Simulation summary

Compound, Symmetry, System, Theory, Calculated electronic band gap [eV]
orthorhombic CaIn2SnBi2, "Pmc21, no. 26", -, OFR2, 0.00
tetragonal Pt4Cu3, "I4/mmm, no. 139", "(100) face, 5.4 Å thick film", HISS, 0.00